With r2SCAN+D3(BJ), we obtain for bismuth at the selenium position (site 1 of 2) in BeZnSe₂ (space group #33) (1-in-16 replacement) (remark: doubtful: it includes the strain energy of another functional's geometry) a ΔE_sub of 3.78 eV. With DFT (r2SCAN), we obtain for SnBi₂As (space group #12) an average DOS within approximately ±0.4 eV of the Fermi level of 0.520 states/eV per atom. Calculations on a neutral Al vacancy (site 2 of 2) in Ga3Al4As7 (space group Imm2) (28-atom cell) with hybrid DFT (HSE06) (remark: doubtful: a hybrid seldom loses a moment, so this one has probably kept a false state from its start) yield a calculated largest spacing between adjacent energy levels near the Fermi level of 1.336 eV, a calculated HOMO-LUMO gap of 0.000 eV, a total spin moment per cell of 0.000 μ_B and a largest local spin magnetic moment μ_spin of 0.001 μ_B. With DFT-PBEsol, we obtain for germanium at the carbon position in Mn₂FeGaC (space group #10) (1-in-6 replacement) an average DOS within approximately ±0.4 eV of the Fermi level of 0.856 states/eV per atom, a spin polarisation in the vicinity of the Fermi level of -19.30 %, a total spin moment per cell of 28.35 μ_B and a largest local spin magnetic moment μ_spin of 2.515 μ_B.